{"compound": "ordered InAs0.8Sb0.2", "space_group": "Cm", "system": "neutral native antimony interstitial, 30-atom cell, from the pure elements", "method": "PBEsol", "defect formation energy [eV]": 2.47}
{"compound": "MgCdS2", "space_group": "P3m1", "system": "(11-20) surface, 8.1 Å film", "method": "HSE06@PBE", "theoretical smallest direct gap [eV]": 3.458}
{"compound": "ordered MgCl1.5Br0.5", "space_group": "P-6m2", "method": "PBEsol", "bulk modulus [GPa]": 35}
{"compound": "Zr2VN3", "space_group": "P-3m1", "method": "PET-OMat-S (machine-learned potential)", "bulk modulus [GPa]": 236}
{"compound": "NaYAsBr", "space_group": "P4/mmm", "method": "PBEsol", "lattice constant a [Å]": 4.044, "lattice constant c [Å]": 5.974}
{"compound": "CsCl-type cesium auride(110) slab", "space_group": "Pm-3m", "system": "12.4 Å film", "method": "PBE", "mean distance to the nearest neighbour [Å]": 3.709, "distance between the film's outermost nuclei [Å]": 9.248, "shortest distance between two atoms [Å]": 3.706}
{"compound": "Pb2SnI6", "space_group": "P-3m1", "system": "tellurium atom occupying an iodine lattice site (site 1 of 3), 1 in 24", "method": "HSEsol", "net spin moment of the cell [μB]": 1, "largest spin moment on one atom [μB]": 0.314}
{"compound": "Co2NiSn2S2", "space_group": "C2/m", "method": "PBEsol", "energy of formation [eV/atom]": -0.44}
{"compound": "GaAlNP(11-20) slab", "space_group": "P3m1", "system": "8.9 Å film", "method": "PBE", "ionization energy [eV]": 5.15}
{"compound": "Ti2Pt2SiGe", "space_group": "P-4m2", "system": "copper atom occupying a platinum lattice site, 1 in 8", "method": "PET-OMat-S (machine-learned potential)", "substitution energy [eV]": 2.04}
{"compound": "4H hexagonal elemental silver(0001) slab", "system": "4.7 Å film", "method": "SCC-DFTB (tight binding)", "surface energy [J/m2]": 1.04, "measured": "Ag (Fm-3m): mean surface energy = 1.14 J/m²"}
{"compound": "bismuth tribromide (BiBr3)", "space_group": "P-31m", "system": "tellurium atom occupying a bromine lattice site, 16.7% Te", "method": "PBE0@PBE", "theoretical gap between filled and empty levels [eV]": 1.774, "net spin moment of the cell [μB]": 1, "largest spin moment on one atom [μB]": 0.340}
{"compound": "Si5PC2", "space_group": "Cm", "system": "far pair", "method": "revTPSS", "density of states within about 0.4 eV of the Fermi level [states/eV per atom]": 0.177}
{"compound": "Ti3MoSi2C6(100) slab", "space_group": "C2", "system": "4.8 Å film", "method": "PBEsol", "theoretical band gap [eV]": 0.00}
{"compound": "GeCrTe3", "system": "neutral antisite tellurium on the chromium sublattice in a sheet, 30-atom cell", "method": "HSE06", "electron affinity [eV]": 4.23}
{"compound": "In3Ga2P3As2(010) slab", "space_group": "Imm2", "system": "8.2 Å film", "method": "PBEsol", "ionization energy [eV]": 4.92}